DFT results

[HSE06 hybrid DFT] wurtzite AlN (P63mc), osmium at the aluminum position, charge -1, spin 1, about C3v symmetry, nucleus: Al with 4 N at 1.82 to 1.90 Å, 3.14 Å from the atom with the most spin, mean of 6 alike: quadrupole coupling eQVzz/h of ²⁷Al = -5.47 MHz, field-gradient asymmetry η = 0.05, net spin on the atom (in its Voronoi cell) = 0.028 electrons, net s spin on the atom (in its PAW sphere) = 0.002 electrons, net p spin on the atom (in its PAW sphere) = 0.004 electrons, net d spin on the atom (in its PAW sphere) = 0.006 electrons
[DD-PBE0 on HSE06 geometries] sapphire (Al2O3), iridium in an interstitial position, charge -2, spin 1/2, about C1 symmetry, nucleus: Al with 4 O at 1.76 to 1.90 Å and 1 Ir at 2.25 Å, 2.25 Å from the atom with the most spin (remark: a lower, rearranged state exists): quadrupole coupling eQVzz/h of ²⁷Al = 8.40 MHz, net spin on the atom (in its Voronoi cell) = 0.000 electrons